Calculated properties

With r²SCAN, we obtain for a neutral N interstitial in TaMoCN (space group P3m1) (32-atom cell) a largest shift of a host atom of 0.468 Å.

With r²SCAN, we obtain for a neutral native Ca interstitial in tetragonal Ca$_{2}$Cu$_{3}$ZnGe$_{4}$ (space group P$\bar{4}$m2) (cell size N$_{atoms}$ = 30) a largest shift of a host atom of 1.246 Å.

Calculations on a neutral native N interstitial in monoclinic Ta$_{4}$CN (space group C2/m) (cell size N$_{atoms}$ = 36) with r²SCAN yield a largest shift of a host atom of 0.142 Å.

With r²SCAN, we obtain for a neutral F interstitial defect in hexagonal silver nickelate (space group P6$_{3}$/mmc) (cell size N$_{atoms}$ = 32) (remark: doubtful: the cells may differ in a second way, such as a distortion that only some of them made, so their differences needn't come from the stated change) a largest shift of a host atom of 1.951 Å.

With r²SCAN, we obtain for a neutral native Ca interstitial in orthorhombic Ca$_{2}$Ru$_{2}$O$_{7}$ (space group Imma) (cell size N$_{atoms}$ = 44) (remark: doubtful) a largest shift of a host atom of 0.494 Å.

Calculations on neutral antisite Nb on the Al sublattice (next to 6 Al and 6 Ti) in hexagonal TiNbAlN (space group P$\bar{6}$m2) (cell size N$_{atoms}$ = 32) with r²SCAN yield a largest shift of a host atom of 0.072 Å.

Calculations on a neutral H interstitial defect in rhombohedral MnFeBr$_{4}$ (space group R$\bar{3}$m) (cell size N$_{atoms}$ = 24) with r2SCAN+rVV10 (remark: doubtful: the cell, or its vacuum, may be too small for this result) yield a largest shift of a host atom of 0.701 Å.

With r²SCAN, we obtain for a neutral He interstitial defect in tetragonal Ba$_{2}$Cu$_{2}$CoO$_{2}$S$_{2}$ (space group I4/mmm) (cell size N$_{atoms}$ = 36) a largest shift of a host atom of 0.435 Å.

With r²SCAN, we obtain for a neutral O interstitial defect in rhombohedral HfTi$_{3}$C$_{2}$N$_{2}$ (space group R$\bar{3}$m) (cell size N$_{atoms}$ = 32) a largest shift of a host atom of 0.329 Å.

With r²SCAN, we obtain for a neutral native O interstitial in orthorhombic VGa$_{2}$O$_{4}$ (space group Imma) (cell size N$_{atoms}$ = 28) a largest shift of a host atom of 0.420 Å.

Calculations on a neutral Cl interstitial in MnNiCl6 (space group P-31m) (24-atom cell) with r2SCAN+rVV10 yield a largest shift of a host atom of 0.671 Å.

Calculations on a neutral O interstitial defect in hexagonal Hf$_{2}$GaN (space group P6$_{3}$/mmc) (cell size N$_{atoms}$ = 32) with r²SCAN yield a largest shift of a host atom of 0.389 Å.